{"formula": "α-cristobalite SiO2(101) with 4.9 single silanols per nm²", "case": "reaction O-AlBr2* + H → O-AlBr* + HBr (ligand's removal by a hydrogen atom; following O-H* + AlBr3 → O-AlBr2* + HBr; the grafted Al is bonded to one O and one OH of the surface), 1.63 nm² cell", "xc": "r2SCAN+rVV10", "energy of the slab's highest occupied state with respect to vacuum prior to reaction [eV]": -7.83, "lowest unoccupied energy level of the starting slab with respect to vacuum [eV]": -1.95, "change in outward dipole moment per cell from the initial surface to the transition state [e Å]": 0.11}